In6Sb2As3P in No. 1 | r²SCAN+rVV10 | formation energy: -0.29 eV per atom
NiSe6I2 in No. 2 | r²SCAN+rVV10 | theoretical density: 5.23 g/cm³ | E_hull (compound itself excluded from the hull): 53 meV/atom | cohesive energy E_c: 2.74 eV per atom
NaAcN2H2 in No. 8 | r²SCAN | formation energy: -0.75 eV per atom
tetragonal CsN3 in I4/mcm | r²SCAN | net magnetic moment μ: 0.00 μB/atom